Calculated properties

## short-circuited IrAl(110)/ZrO2(001)/IrAl(110) capacitor with a ferroelectric Pca2_1 film, tFE = 8 cation layers, IrAl (CsCl type) strained to the FE, abrupt interfaces, single domain, P referenced to Fm-3m fluorite
LDA on r²SCAN+rVV10 geometries results
remark: not checked against measurements
electric field across the film thickness (negative when opposing the polarisation): 2.2 MV/cm

## ferroelectric orthorhombic (Pca2_1) Hf0.5Zr0.5O2(111) sandwiched between short-circuited Pt(111) electrodes, 6 cation planes thick, ordered alloy, fcc Pt strained to fit the film, abrupt single-domain model, polarization counted from cubic fluorite, with 1 O added for each outermost cation at its top interface, polarized away from the top interface
PBEsol on r²SCAN+rVV10 geometries results
remark: not checked against measurements; an electrode reconstructed
electric field across the film thickness (negative when opposing the polarisation): -3.9 MV/cm

## ferroelectric Pca2_1 Hf0.5Zr0.5O2(001) film sandwiched between Mo(110) electrodes under short-circuit conditions, 8 cation planes thick, ordered alloy, bcc Mo strained to fit the film, abrupt single-domain model, polarization counted from cubic fluorite, with 1/2 O removed and 1/2 N added for each outermost cation at its top interface, polarized toward the top interface
PBEsol on r²SCAN+rVV10 geometries results
remark: not checked against measurements
electric field across the film thickness (negative when opposing the polarisation): -0.6 MV/cm

## short-circuited RuO2(100)/Hf0.5Zr0.5O2(001)/RuO2(100) capacitor with a polar Pca2_1 film and O-terminated electrodes, 8 cation planes thick, ordered alloy, rutile RuO2 strained to fit the film, abrupt single-domain model, polarization counted from cubic fluorite, with 1 O removed for each outermost cation at its top interface, polarized toward the top interface
RPBE on r²SCAN+rVV10 geometries results
remark: not checked against measurements; an electrode reconstructed
electric field across the film thickness (negative when opposing the polarisation): -5.8 MV/cm